First-principles data

| crystal | symmetry | system | theory | remark | result |
|---|---|---|---|---|---|
| HfZrAs₂S₂ | Imm2 | - | HSE | - | electronic density of states near the Fermi level (within about 0.2 eV) 0.142 states/eV per atom |
| Ta₄Ti₂C₃ | P31m | - | GGA-PBEsol | - | electronic density of states near the Fermi level (within about 0.2 eV) 0.813 states/eV per atom |
| fcc Cu | - | -1% uniaxial strain along [110] | HSE | - | electronic density of states near the Fermi level (within about 0.2 eV) 0.223 states/eV per atom; average Fermi velocity 14.53 10⁵ m/s |
| Ta2Si | I4/mcm | - | LDA (VWN) | - | electronic density of states near the Fermi level (within about 0.2 eV) 0.574 states/eV per atom |
| IrCu₈ | I4/mmm | -1.5% uniaxial strain along [110] | GGA-PBEsol | - | electronic density of states near the Fermi level (within about 0.2 eV) 0.461 states/eV per atom; total energy per atom referenced to zero strain 0.641 meV per atom; uniaxial stress (+ tensile, − compressive) -1.130 GPa |
| FePdP | P4/nmm | - | DFT-LDA | - | electronic density of states near the Fermi level (within about 0.2 eV) 1.029 states/eV per atom; spin polarization P close to the Fermi level -49.95 %; largest on-site spin moment 0.577 μB |
| TiGeSi | Cmmm | - | WC | - | electronic density of states near the Fermi level (within about 0.2 eV) 0.884 states/eV per atom |
| MoAl5 | P-62m | - | DFT-LDA | - | electronic density of states near the Fermi level (within about 0.2 eV) 0.582 states/eV per atom |
| W₆Ge₂P | P6̄2m | - | r²SCAN | - | electronic density of states near the Fermi level (within about 0.2 eV) 0.718 states/eV per atom |
| TaHfS₃Se | P3m1 | - | r2SCAN+rVV10+SOC | - | electronic density of states near the Fermi level (within about 0.2 eV) 0.399 states/eV per atom |
| Ti₂PtPdGa₂ | P6̄m2 | at 16 GPa | HSE | - | electronic density of states near the Fermi level (within about 0.2 eV) 0.380 states/eV per atom |
| MnFe₇ | Fm3̄m | - | vdW-DF-cx+SOC | - | electronic density of states near the Fermi level (within about 0.2 eV) 1.353 states/eV per atom; largest on-site spin moment 2.999 μB; maximum magnitude of the site-projected orbital moment 0.068 μB |
| BaCaCu2P2 | P-3m1 | - | r²SCAN | - | electronic density of states near the Fermi level (within about 0.2 eV) 0.154 states/eV per atom |
| CaCu₂Zn₂B | P4/mmm | on the lattice of CaRu2Zn2B | GGA-PBEsol | - | electronic density of states near the Fermi level (within about 0.2 eV) 0.271 states/eV per atom; ħω_p (directional average) 4.435 eV; intraband plasma frequency ω_p (E ∥ ab) 5.009 eV; free-carrier plasma energy in the c direction 2.971 eV; direction-averaged ρλ 18.65 10⁻¹⁶ Ω m²; (ρλ)_ab 14.89 10⁻¹⁶ Ω m² |
| PtAu | R-3m | - | BEEF-vdW | - | electronic density of states near the Fermi level (within about 0.2 eV) 0.590 states/eV per atom; average Fermi velocity 6.401 10⁵ m/s |
| Mn₂FeZn | P4/mmm | - | optB88-vdW | - | electronic density of states near the Fermi level (within about 0.2 eV) 0.901 states/eV per atom; average Fermi velocity 1.620 10⁵ m/s; spin polarization P close to the Fermi level 32.40 %; largest on-site spin moment 2.330 μB |
| Co4PtAl5 | P4/mmm | - | TASK | - | electronic density of states near the Fermi level (within about 0.2 eV) 0.271 states/eV per atom |
| NbPt₂ | Immm | +3% uniaxial strain along [010], other dimensions held | GGA-PBEsol | - | electronic density of states near the Fermi level (within about 0.2 eV) 0.545 states/eV per atom; average Fermi velocity 6.241 10⁵ m/s; total energy per atom referenced to zero strain 16.74 meV per atom; uniaxial stress (+ tensile, − compressive) 11.13 GPa |
| Sc₂Te | I4/mmm | +3% biaxial strain in the (001) plane, other dimensions held | r2SCAN+SOC | - | electronic density of states near the Fermi level (within about 0.2 eV) 1.021 states/eV per atom; total energy per atom referenced to zero strain 19.88 meV per atom; average in-plane normal stress (+ tensile, − compressive) 4.388 GPa |
| AgAlB₄ | P6/mmm | - | TM | - | electronic density of states near the Fermi level (within about 0.2 eV) 0.143 states/eV per atom |
| Sn₂Si₃C₄Ge | P3m1 | +1% uniaxial strain along [11-20], other dimensions held | HSE | - | electronic density of states near the Fermi level (within about 0.2 eV) 0.079 states/eV per atom; total energy per atom referenced to zero strain 1.163 meV per atom; uniaxial stress (+ tensile, − compressive) 2.305 GPa |
| Ga₃B₂P₃Sb₂ | R3m | +0.5% biaxial strain in the (0001) plane | GGA-PBEsol | - | electronic density of states near the Fermi level (within about 0.2 eV) 0.118 states/eV per atom; total energy per atom referenced to zero strain 0.480 meV per atom; average in-plane normal stress (+ tensile, − compressive) 0.743 GPa |
| CaCu2Sn | P4/mmm | - | vdW-DF3-opt2 | - | electronic density of states near the Fermi level (within about 0.2 eV) 0.431 states/eV per atom; average Fermi velocity 7.851 10⁵ m/s |
| MgMnCo₂ | P4/mmm | -2.25% biaxial strain in the (001) plane, other dimensions held | HSE | doubtful: it relaxed to a cell whose proportions differ from the given one's by over 8% | electronic density of states near the Fermi level (within about 0.2 eV) 0.386 states/eV per atom; spin polarization P close to the Fermi level -26.57 %; largest on-site spin moment 4.049 μB; total energy per atom referenced to zero strain 8.196 meV per atom; average in-plane normal stress (+ tensile, − compressive) -4.011 GPa |